DFT results

| Compound | Symmetry | Theory | Result |
|---|---|---|---|
| SnZrTe | I4/mmm | r2SCAN | number of electrons in occupied 4d states per Zr atom 3.0; centroid of the occupied Zr 4d PDOS (E_F = 0) -3.09 eV; number of electrons in occupied 5s states per Sn atom 1.3; centroid of the occupied Sn 5s PDOS (E_F = 0) -8.26 eV; number of electrons in occupied 5p states per Sn atom 2.8; centroid of the occupied Sn 5p PDOS (E_F = 0) -3.77 eV |
| In5Y4S13 | Pbam | r2SCAN | number of electrons in occupied 4d states per Y atom 1.7; number of electrons in occupied 5s states per In atom 1.0; centroid of the occupied In 5s PDOS (E_F = 0) -7.65 eV; number of electrons in occupied 5p states per In atom 1.5; number of electrons in occupied 3p states per S atom 4.7; centroid of the occupied S 3p PDOS (E_F = 0) -4.18 eV |
| Al4ZnCu3La2 | P-4m2 | r2SCAN | number of electrons in occupied 3d states per Zn atom 9.9; centroid of the occupied Zn 3d PDOS (E_F = 0) -7.41 eV; number of electrons in occupied 3p states per Al atom 2.5; centroid of the occupied Al 3p PDOS (E_F = 0) -2.43 eV |
| Ni5CoAs | P4/mmm | r2SCAN | number of electrons in occupied 4p states per As atom 3.9; centroid of the occupied As 4p PDOS (E_F = 0) -5.21 eV |
| Pt9Sc2Sb | P4/mmm | r2SCAN | number of electrons in occupied 3d states per Sc atom 1.8; centroid of the occupied Sc 3d PDOS (E_F = 0) -3.28 eV; number of electrons in occupied 5d states per Pt atom 9.0; centroid of the occupied Pt 5d PDOS (E_F = 0) -3.48 eV; number of electrons in occupied 5s states per Sb atom 1.7; centroid of the occupied Sb 5s PDOS (E_F = 0) -10.32 eV |
| SrLaCoFeO6 | Cm | r²SCAN+U | number of electrons in occupied 5d states per La atom 1.1; mean energy of the filled lanthanum 5d states measured from the valence band edge -3.18 eV; number of electrons in occupied 4f states per La atom 0.2; mean energy of the filled lanthanum 4f states measured from the valence band edge -2.27 eV; number of electrons in occupied 3d states per Co atom 6.9; mean energy of the filled cobalt 3d states measured from the valence band edge -4.01 eV |
| C10H8Cl4N2Zn | P-1 | r²SCAN+rVV10 | number of electrons in occupied 2p states per C atom 2.8; mean energy of the filled carbon 2p states measured from the valence band edge -4.80 eV; number of electrons in occupied 3p states per Cl atom 5.4; mean energy of the filled chlorine 3p states measured from the valence band edge -1.57 eV |
| C11H11N3O2S | P-1 | r²SCAN+rVV10 | number of electrons in occupied 2p states per C atom 2.8; mean energy of the filled carbon 2p states measured from the valence band edge -4.70 eV; number of electrons in occupied 1s states per H atom 0.7; mean energy of the filled hydrogen 1s states measured from the valence band edge -5.61 eV; number of electrons in occupied 2p states per O atom 4.8; mean energy of the filled oxygen 2p states measured from the valence band edge -3.25 eV |
| CrNaP2S6 | P2_1/c | r2SCAN | number of electrons in occupied 3d states per Cr atom 4.7; mean energy of the filled chromium 3d states measured from the valence band edge -1.91 eV; number of electrons in occupied 3p states per P atom 2.9; number of electrons in occupied 3p states per S atom 4.6; mean energy of the filled sulfur 3p states measured from the valence band edge -2.32 eV |
| Ag7TeSe3 | Cm | r2SCAN | number of electrons in occupied 4d states per Ag atom 9.8; centroid of the occupied Ag 4d PDOS (E_F = 0) -3.87 eV; number of electrons in occupied 5s states per Te atom 1.8; centroid of the occupied Te 5s PDOS (E_F = 0) -11.39 eV; number of electrons in occupied 5p states per Te atom 4.7; centroid of the occupied Te 5p PDOS (E_F = 0) -2.69 eV |
| CeLiO2 | P2_1/c | r²SCAN+U | number of electrons in occupied 5d states per Ce atom 1.3; mean energy of the filled cerium 5d states measured from the valence band edge -4.77 eV; number of electrons in occupied 4f states per Ce atom 1.2; mean energy of the filled cerium 4f states measured from the valence band edge -0.52 eV; number of electrons in occupied 2p states per O atom 4.9; mean energy of the filled oxygen 2p states measured from the valence band edge -4.19 eV |
| Au4Cu5Ta | P4/mmm | r2SCAN | number of electrons in occupied 5d states per Ta atom 4.2; centroid of the occupied Ta 5d PDOS (E_F = 0) -2.51 eV; number of electrons in occupied 3d states per Cu atom 9.7; centroid of the occupied Cu 3d PDOS (E_F = 0) -2.87 eV; number of electrons in occupied 5d states per Au atom 9.7; centroid of the occupied Au 5d PDOS (E_F = 0) -4.93 eV |
| HfTl2I5Cl | I4mm | r²SCAN+rVV10 | number of electrons in occupied 6s states per Tl atom 2.0; mean energy of the filled thallium 6s states measured from the valence band edge -4.72 eV; number of electrons in occupied 6p states per Tl atom 0.8; number of electrons in occupied 5d states per Hf atom 2.6; number of electrons in occupied 5p states per I atom 5.2; mean energy of the filled iodine 5p states measured from the valence band edge -1.87 eV |
| Sn3V12As | Pmmm | r2SCAN | number of electrons in occupied 4s states per As atom 1.5; centroid of the occupied As 4s PDOS (E_F = 0) -12.41 eV; number of electrons in occupied 4p states per As atom 3.8; centroid of the occupied As 4p PDOS (E_F = 0) -4.73 eV |
| Rh2FeMg | P4/mmm | r2SCAN | number of electrons in occupied 3d states per Fe atom 6.4; centroid of the occupied Fe 3d PDOS (E_F = 0) -3.56 eV; number of electrons in occupied 4d states per Rh atom 8.6; centroid of the occupied Rh 4d PDOS (E_F = 0) -2.22 eV |
| Fe9V2Sc | R-3m | r2SCAN | number of electrons in occupied 3d states per Sc atom 1.9; centroid of the occupied Sc 3d PDOS (E_F = 0) -2.12 eV; number of electrons in occupied 3d states per V atom 3.8; centroid of the occupied V 3d PDOS (E_F = 0) -1.96 eV; number of electrons in occupied 3d states per Fe atom 6.8; centroid of the occupied Fe 3d PDOS (E_F = 0) -2.56 eV |